Simulation summary

HSE06 on r2SCAN geometries predicts that a Zn atom (bonded to 4 O at 1.88 to 2.13 Å) in amorphous multicomponent oxide with In, Ga and Zn cations in a mole ratio of 2:3:1 (defect-free, quenched sample 4) (remark: such values missed their lab check; a learned potential made the glass; the sign means little, as η is near 1) has a ⁶⁷Zn quadrupole coupling constant (C_Q) of 21.9 MHz. DFT (r2SCAN) predicts that a Zn atom (bonded to 4 O; 3.68 Å from the defect) at interstitial H (charge -1; as a hydroxyl; nearest metals Zn at 2.6 Å, Zn at 2.6 Å, Zn at 2.6 Å, Ga at 2.6 Å and Zn at 2.8 Å) in amorphous multicomponent oxide with In, Ga and Zn cations in a mole ratio of 1:3:6 (remark: such values missed their lab check; a learned potential made the glass; it may ionize in a larger cell; metals trap two of the electrons, and in HSE06 such forms are almost never as stable as charge +1; includes a lasting rearrangement of the glass) has a ⁶⁷Zn quadrupole coupling constant (C_Q) of 15.9 MHz and an electric field gradient asymmetry parameter of 0.71.